amorphous In-Ga oxide (In:Ga = 3:1), In atom (bonded to 5 O at 2.03 to 2.26 Å), defect-free, quenched sample 6 by HSE06 on r2SCAN geometries (remark: such values missed their lab check, which had only other elements; a learned potential made the glass) => quadrupole coupling C_Q of ¹¹⁵In -272 MHz
amorphous indium gallium oxide with an atomic In:Ga ratio of 2:1, In atom (bonded to 5 O; 2.63 Å from the defect) at interstitial H (charge +1; as a hydroxyl; nearest metals Ga at 2.4 Å, In at 2.6 Å, Ga at 2.9 Å, In at 2.9 Å and In at 3.1 Å) by DFT-r2SCAN (remark: such values missed their lab check, which had only other elements; a learned potential made the glass) => quadrupole coupling C_Q of ¹¹⁵In -201 MHz, field-gradient asymmetry η 0.05
amorphous In-Zn oxide (In:Zn = 2:1), In atom (bonded to 5 O; 3.03 Å from the defect) at interstitial H (charge +1; as a hydroxyl; nearest metals In at 2.6 Å, In at 2.6 Å, In at 2.7 Å, Zn at 2.8 Å and Zn at 2.9 Å) by DFT-r2SCAN (remark: such values missed their lab check, which had only other elements; a learned potential made the glass) => quadrupole coupling C_Q of ¹¹⁵In 93 MHz, field-gradient asymmetry η 0.27
amorphous In-Ga-Zn oxide (In:Ga:Zn = 2:1:3), In atom (bonded to 6 O; 2.65 Å from the defect) at interstitial H (charge +1; as a hydroxyl; nearest metals Zn at 2.3 Å, Ga at 2.5 Å, Ga at 2.6 Å, In at 2.6 Å and In at 2.9 Å) by LAK on r2SCAN geometries (remark: such values missed their lab check, which had only other elements; a learned potential made the glass) => quadrupole coupling C_Q of ¹¹⁵In 212 MHz
amorphous indium gallium zinc oxide with an atomic ratio of In:Ga:Zn = 4:1:1, In atom (bonded to 5 O; to 6 O without the defect; 2.67 Å from the defect) at an O vacancy with one H 3.6 Å away (charge -1; as H on metal; the missing O was bonded to 2 In, 1 Ga and 1 Zn; the metals nearest to the vacant site are Zn at 1.8 Å, In at 1.8 Å, Zn at 2.5 Å, In at 2.7 Å and In at 3.5 Å) by LAK on r2SCAN geometries (remark: such values missed their lab check, which had only other elements; a learned potential made the glass; it may ionize in a larger cell; metals trap two of the electrons, and in HSE06 such forms are almost never as stable as charge +1) => quadrupole coupling C_Q of ¹¹⁵In 203 MHz
amorphous indium gallium zinc oxide with an atomic ratio of In:Ga:Zn = 2:3:1, In atom (bonded to 6 O; to 5 O without the defect; 2.89 Å from the defect) at interstitial H (charge -1; as a hydroxyl; nearest metals Ga at 2.3 Å, In at 2.8 Å, In at 2.8 Å, In at 2.9 Å and Ga at 2.9 Å) by DFT-r2SCAN (remark: such values missed their lab check, which had only other elements; a learned potential made the glass; metals trap two of the electrons, and in HSE06 such forms are almost never as stable as charge +1; includes a lasting rearrangement of the glass) => quadrupole coupling C_Q of ¹¹⁵In 279 MHz, field-gradient asymmetry η 0.74
amorphous indium zinc oxide with an atomic In:Zn ratio of 5:1, In atom (bonded to 6 O; to 5 O without the defect; 2.74 Å from the defect) at interstitial H (charge -1; as a hydroxyl; nearest metals In at 2.7 Å, In at 2.7 Å, In at 2.9 Å, In at 3.3 Å and In at 3.3 Å) by LAK on r2SCAN geometries (remark: such values missed their lab check, which had only other elements; a learned potential made the glass; metals trap two of the electrons, and in HSE06 such forms are almost never as stable as charge +1; includes a lasting rearrangement of the glass) => quadrupole coupling C_Q of ¹¹⁵In -270 MHz
amorphous In₂O₃ (a-In₂O₃), In atom (bonded to 6 O at 2.09 to 2.37 Å), defect-free, quenched sample 5 by HSE06 on r2SCAN geometries (remark: such values missed their lab check, which had only other elements; a learned potential made the glass) => quadrupole coupling C_Q of ¹¹⁵In 186 MHz